Relaxed structures from a DFT study of interstitial O near the interface of SiO2 on Si0.75Ge0.25(110) strained to Si

They can include metastable forms and reference structures, such as a clean host or a free molecule. Learned potentials proposed many of the starting structures, and made any amorphous part.

A periodic cell (Ge48H12O147Si256), relaxed in HSE06:
463
Lattice="10.8886 11.5491 0 -10.8886 11.5491 0 -0.1192 0.8476 31.2664" pbc="T T T"
Si 1.514 4.107 0.551
Si -2.923 6.086 0.643
Si -9.388 11.876 0.639
Si 1.498 11.875 0.645
Si -2.953 13.722 0.65
Si 1.51 15.646 0.556
Si -2.919 17.634 0.63
Si 2.867 6.051 0.677
Si 1.464 7.908 0.67
Si -8.158 9.888 0.727
Si 2.728 9.886 0.729
Si 7.937 13.722 0.655
Si 2.861 17.591 0.684
Si 1.47 19.457 0.668
Si -2.825 9.944 0.812
Si 8.069 9.945 0.811
Si -7.986 13.76 0.783
Si 2.904 13.756 0.792
Si -4.202 15.694 0.847
Si -4.181 8.04 0.854
Si 6.716 8.041 0.85
Si -4.26 11.778 0.862
Si 6.633 11.777 0.871
Si 6.686 15.692 0.854
Si 0.003 0.308 2.515
Si -1.389 2.209 2.469
Si 0.02 4.129 2.459
Si -1.395 6.028 2.473
Si 0 11.857 2.519
Si -1.393 13.757 2.469
Si 0.018 15.674 2.462
Si -1.393 17.576 2.465
Ge 0.012 7.956 2.584
Si -1.352 9.93 2.622
Ge 0.015 19.503 2.58
Si -1.347 21.479 2.62
Si 4.029 6.051 2.713
Si -6.898 9.909 2.71
Si 3.99 9.908 2.711
Si 4.025 17.598 2.719
Ge -5.497 7.997 2.806
Ge 5.396 7.998 2.801
Si -5.542 11.802 2.791
Si 5.346 11.8 2.796
Si -6.839 13.735 2.794
Si 4.049 13.733 2.803
Ge -5.482 15.678 2.821
Ge 5.404 15.677 2.826
Si 1.284 4.165 4.49
Si -2.688 6.046 4.5
Si -9.655 11.821 4.546
Si -2.73 13.745 4.471
Si 8.16 13.746 4.47
Si 1.282 15.712 4.494
Si -2.687 17.595 4.491
Si 2.668 6.049 4.603
Si 1.299 7.944 4.62
Ge -8.247 9.904 4.647
Ge -2.705 9.907 4.605
Ge 2.643 9.903 4.649
Ge 8.185 9.907 4.601
Si -4.104 11.841 4.621
Si 1.233 11.819 4.55
Si 6.786 11.841 4.624
Ge -8.28 13.751 4.645
Si 2.665 17.597 4.608
Si 1.298 19.493 4.619
Si -4.064 7.946 4.68
Si 6.827 7.946 4.676
Ge 2.607 13.75 4.653
Si -4.029 15.682 4.668
Si 6.859 15.682 4.671
Si -0.041 0.241 6.51
Ge -1.425 2.167 6.482
Ge -0.023 4.151 6.494
Si 4.08 6.041 6.502
Si -1.393 6.089 6.466
Si -0.041 11.789 6.514
Ge -1.425 13.714 6.483
Ge -0.024 15.698 6.498
Si -1.393 17.637 6.459
Si 4.079 17.591 6.505
Si -5.457 7.97 6.574
Si -0.028 7.978 6.555
Si 5.432 7.969 6.571
Si -6.805 9.898 6.567
Si -1.378 9.886 6.584
Si 4.085 9.898 6.569
Si -5.43 11.805 6.561
Si 5.459 11.806 6.564
Ge -6.813 13.755 6.586
Ge 4.075 13.755 6.595
Si -5.42 15.693 6.558
Si 5.468 15.693 6.56
Si -0.03 19.527 6.553
Si -1.378 21.436 6.58
Ge -2.769 6.061 8.421
Ge -2.77 17.608 8.411
Si 1.333 4.104 8.477
Ge 2.716 6.048 8.472
Si -4.145 8.005 8.526
Si 1.337 7.995 8.478
Si 6.744 8.004 8.523
Si -8.153 9.87 8.498
Si -2.745 9.893 8.498
Si 2.738 9.87 8.502
Si 8.14 9.893 8.492
Ge -9.546 11.813 8.468
Si -4.098 11.81 8.489
Ge 1.343 11.811 8.473
Si 6.79 11.812 8.491
Si -2.767 13.734 8.47
Si 8.122 13.736 8.468
Si -8.19 13.767 8.523
Si 2.699 13.766 8.534
Si -4.117 15.646 8.494
Si 6.771 15.649 8.494
Si 1.333 15.652 8.483
Ge 2.713 17.598 8.473
Si 1.334 19.544 8.476
Si -1.403 2.184 10.391
Si -0.014 4.082 10.404
Ge -1.346 6.06 10.394
Si 4.077 6.08 10.429
Si 0.02 8.017 10.432
Si -1.379 9.892 10.414
Ge -5.489 11.805 10.44
Si -0.039 11.812 10.438
Ge 5.401 11.809 10.444
Si -1.401 13.73 10.392
Si -0.013 15.626 10.411
Ge -1.344 17.604 10.378
Si 4.072 17.631 10.429
Si 0.014 19.566 10.429
Si -1.383 21.444 10.405
Si -0.045 23.361 10.428
Si -5.464 7.981 10.478
Si 5.427 7.981 10.476
Si -6.861 9.853 10.466
Si 4.033 9.855 10.469
Si -6.882 13.743 10.451
Si 4.007 13.745 10.466
Ge -5.475 15.665 10.46
Ge 5.411 15.669 10.458
Si 1.318 4.097 12.342
Si -9.555 11.791 12.343
Si -2.758 13.734 12.317
Si 8.128 13.738 12.316
Ge -2.758 6.05 12.379
Ge 2.682 6.06 12.357
Si -4.155 7.983 12.436
Si 1.311 8.015 12.406
Si 6.743 7.984 12.428
Si -8.191 9.889 12.41
Ge -2.729 9.887 12.389
Si 2.71 9.893 12.417
Ge 8.152 9.895 12.376
Si -4.111 11.827 12.393
Si 1.344 11.795 12.354
Si 6.769 11.835 12.403
Si -8.227 13.722 12.364
Si 2.676 13.727 12.393
Si -4.109 15.633 12.414
Si 1.317 15.639 12.356
Si 6.778 15.638 12.409
Ge -2.755 17.594 12.357
Ge 2.669 17.606 12.351
Si 1.296 19.559 12.408
Ge -1.366 2.213 14.243
Ge -1.37 13.754 14.25
Si 0.006 4.154 14.283
Si -1.36 6.061 14.299
Ge 4.112 6.06 14.337
Si -5.47 11.818 14.306
Ge 0.015 11.768 14.342
Si 5.417 11.824 14.328
Si -6.848 13.701 14.257
Si 4.049 13.718 14.303
Si -5.485 15.59 14.32
Si 5.421 15.613 14.325
Si 0.005 15.689 14.301
Si -1.368 17.59 14.277
Ge 4.08 17.598 14.339
Ge 0.003 23.318 14.33
Si -5.478 8.019 14.394
Si -0.018 7.967 14.356
Si 5.444 8.03 14.397
Si -1.399 9.847 14.376
Si -6.855 9.916 14.37
Si 4.042 9.909 14.381
Si -0.045 19.517 14.354
Si -1.412 21.405 14.36
Si 1.458 4.105 16.133
Ge -2.878 17.536 16.103
Ge -2.811 6.051 16.188
Si -4.129 11.813 16.233
Si -8.142 13.704 16.191
Si 1.41 15.637 16.196
Si 6.75 15.626 16.25
Si 2.756 6.019 16.284
Si -8.176 9.928 16.346
Si -2.817 9.892 16.253
Si 8.097 9.901 16.258
Si -9.542 11.846 16.307
Si 1.373 11.831 16.315
Si 6.764 11.814 16.254
Ge -2.686 13.728 16.273
Si 2.765 13.724 16.258
Ge 8.216 13.733 16.271
Si -4.207 15.58 16.272
Si 2.699 17.573 16.275
Si -4.208 8.007 16.386
Ge 1.315 7.956 16.372
Si 6.716 8 16.393
Si 2.722 9.907 16.363
Ge 1.304 19.535 16.356
Si -1.372 5.964 18.048
Si -1.609 17.218 18.032
Si 0.205 4.249 18.056
Si -6.852 13.658 18.143
Si 0.141 15.682 18.136
Si -1.443 21.706 18.142
Si -1.194 2.398 18.173
Si 4.067 5.95 18.238
Si -1.49 9.967 18.165
Si -5.445 11.776 18.174
Si -0.007 11.763 18.23
Si 5.448 11.788 18.203
Si 4.115 13.722 18.194
Si -1.231 13.775 18.208
Si 5.453 15.643 18.21
Si 4.036 17.514 18.188
Si -0.232 7.985 18.256
Si -6.889 9.966 18.348
Si -5.505 15.538 18.267
Si -0.065 19.841 18.328
Si 0.013 23.478 18.264
Si -5.618 7.93 18.363
Si 5.305 7.922 18.362
Si 4.011 9.952 18.365
O -1.225 18.693 18.535
O -2.655 16.686 19.148
H -7.783 13.624 19.308
O -2.286 5.519 19.35
H 3.2 13.72 19.373
O -2.293 14.035 19.447
O 8.651 14.328 19.388
O 1.071 4.367 19.469
O 8.544 10.208 19.525
O -4.494 11.723 19.516
O 6.4 11.748 19.545
O 0.987 15.931 19.541
O 3.123 17.473 19.55
O 3.127 6 19.586
O -2.364 10.155 19.554
O -10.026 11.588 19.634
O 0.876 11.559 19.602
O 6.394 15.656 19.569
O -7.744 10.32 19.724
O 3.142 10.254 19.745
O -4.66 15.244 19.672
O -4.818 7.676 19.8
O 6.1 7.687 19.8
Si -2.922 4.146 19.928
Si -3.074 15.363 19.951
Si 1.921 5.356 20.434
Si 1.912 16.915 20.444
Si 0.279 7.934 20.534
Si -3.489 10.88 20.452
Si 7.43 10.902 20.453
Si 1.793 10.639 20.569
Si -9.049 10.732 20.604
Si 0.428 19.626 20.597
O 1.012 6.559 21.004
O 1.096 9.252 20.999
O 1.08 18.186 20.986
H -1.035 7.977 21.199
H -0.918 19.641 21.197
O 1.236 20.899 21.181
Si -4.788 8.2 21.324
Si 6.13 8.214 21.321
O -4.244 9.719 21.285
O 6.696 9.726 21.284
O -2.635 4.152 21.491
O -2.865 11.918 21.519
O 8.074 11.94 21.506
O -2.637 15.587 21.466
O 2.496 4.53 21.684
O 2.488 16.106 21.704
O 1.978 11.466 21.933
O -8.836 11.619 21.919
O -6.262 8.234 22.007
O 4.656 8.259 22.005
O -3.906 7.233 22.298
O -3.893 18.778 22.288
O 3.046 13.677 22.568
O 4.941 15.512 22.585
O -5.926 15.613 22.603
O -7.73 13.726 22.693
Si 3.341 15.252 22.747
Si -7.517 15.318 22.777
Si -2.178 4.621 22.944
Si -2.17 16.12 22.9
O -1.714 17.682 22.938
O -1.714 6.179 23.012
Si -3.237 12.397 23.015
Si 7.722 12.395 23.015
O -4.331 13.577 23.029
Si 2.064 12.533 23.14
O 6.621 13.565 23.054
Si -8.766 12.599 23.192
O -0.924 15.255 23.426
O -0.938 3.739 23.452
Si -2.793 7.294 23.491
Si -2.764 18.809 23.462
Si -6.444 8.353 23.612
Si 4.481 8.367 23.611
O 0.667 13.202 23.614
Si -4.815 14.995 23.617
Si 6.08 14.971 23.615
O 0.735 1.747 23.651
O -2.479 8.887 23.659
O -2.43 20.397 23.652
O -3.535 4.4 23.818
O -3.909 11.171 23.787
O 7.071 11.154 23.78
O -1.903 12.838 23.781
O 9.067 12.831 23.765
O -3.507 15.926 23.808
O -7.668 9.315 23.984
O 3.262 9.332 23.989
Si -0.668 2.318 24.18
O 4.122 6.903 24.221
O 5.869 8.92 24.244
Si -0.7 13.831 24.166
O 4.099 18.434 24.22
O 2.945 4.164 24.297
O -5.063 8.916 24.255
O 2.935 15.606 24.282
Si -3.669 9.724 24.414
Si 7.278 9.702 24.405
O -8.207 11.8 24.485
O 2.68 11.809 24.454
H 0.429 9.195 24.813
O 0.822 10.066 24.819
H 0.393 20.762 24.818
O 0.799 21.628 24.841
Si -8.495 10.285 24.98
Si 2.413 10.297 24.971
O -3.018 18.379 25.022
O -3.045 6.873 25.056
O 5.343 14.836 25.058
O -5.551 14.87 25.062
Si -6.99 15.412 25.581
Si 3.897 15.36 25.569
O -0.769 2.561 25.786
Si 3.62 6.742 25.756
O -0.772 14.088 25.773
Si 3.608 18.26 25.757
O 2.017 6.994 25.866
O 2.008 18.514 25.872
O -3.295 9.947 25.967
O 7.631 9.919 25.966
O -0.586 7.165 26.144
O -0.587 18.705 26.143
O -1.82 4.901 26.343
O 4.026 5.288 26.341
Si -2.069 6.496 26.295
O -1.805 16.433 26.343
O 4.008 16.797 26.313
Si -2.065 18.024 26.283
H 6.735 12.268 26.449
O -8.008 10.033 26.509
O 2.889 10.066 26.507
H -4.225 12.276 26.491
O 3.264 14.249 26.535
O -7.641 14.29 26.524
O -6.515 7.854 26.588
O 4.386 7.891 26.576
Si 0.82 7.057 26.946
Si -1.42 3.463 26.961
Si -4.114 10.909 26.997
Si 6.809 10.905 26.973
Si -1.412 14.991 26.954
Si 0.812 18.593 26.953
O -5.567 10.278 27.203
O 5.337 10.314 27.165
Si -6.807 9.281 27.29
Si 4.099 9.318 27.278
O -2.746 7.051 27.648
O -2.74 14.361 27.644
O 8.144 14.371 27.646
O -2.76 18.589 27.624
O -9.493 12.875 27.814
O 1.395 12.866 27.825
O 0.906 5.784 27.907
O 1.015 8.327 27.909
O 0.889 17.328 27.923
O 1.013 19.869 27.905
Si 2.665 13.845 27.964
Si -8.227 13.86 27.954
O -0.397 3.619 28.206
O -0.385 15.141 28.198
O -3.389 10.903 28.438
O 7.508 10.901 28.428
O -1.003 12.044 28.576
O 9.89 12.045 28.57
O 2.183 3.649 28.733
O -1.194 9.448 28.734
O 2.19 15.194 28.727
O -1.19 20.998 28.736
Si 0.805 4.485 28.833
O -7.023 8.89 28.849
O 3.891 8.926 28.838
O -7.12 13.073 28.833
Si 0.805 16.018 28.835
O -3.499 4.969 28.943
O 3.764 13.06 28.855
O -3.497 16.516 28.936
Si -3.457 6.566 29.007
Si -10.327 12.136 28.979
Si 0.556 12.135 28.99
Si -3.415 14.921 29.007
Si 7.468 14.923 29.012
Si -3.46 18.113 28.993
O -4.964 7.155 29.094
Si 0.366 9.2 29.082
Si -1.946 10.832 29.106
Si 8.948 10.835 29.102
O -4.936 14.409 29.1
O 5.948 14.409 29.105
O -4.965 18.705 29.085
Si 0.371 20.75 29.076
O 1.131 22.178 29.142
O 1.124 10.628 29.158
Si 4.775 8.011 29.847
Si -6.12 7.996 29.858
Si -6.075 13.637 29.926
Si 4.814 13.633 29.937
O -2.573 6.995 30.307
O -2.566 14.486 30.328
O 8.319 14.486 30.332
O -2.574 18.545 30.292
O 0.56 4.878 30.381
O -10.208 12.883 30.411
O 0.675 12.886 30.42
O 0.557 16.402 30.385
O 0.486 8.529 30.542
O 0.493 20.083 30.539
O 3.776 7.016 30.646
O -2.045 10.921 30.708
O 8.843 10.928 30.704
O 3.782 18.541 30.662
O -5.37 12.476 30.797
O 5.525 12.474 30.805
O -5.375 9.002 30.875
O 5.526 9.007 30.869
H -7.326 10.756 30.86
H 3.56 10.754 30.863
O -6.891 14.612 30.923
O 4 14.609 30.935
H -5.301 16.582 31.002
H 5.59 16.58 31.006
